Q: What does r²SCAN+rVV10 give for Pb₂NpS₄ (lead neptunium sulfide) (Pbam)?
A: The E_form is -1.2 eV per atom.

Task: estimate the r2SCAN meta-GGA result for NaCaPt2P2 (Pmc21).
Answer: E_form -1.0 eV per atom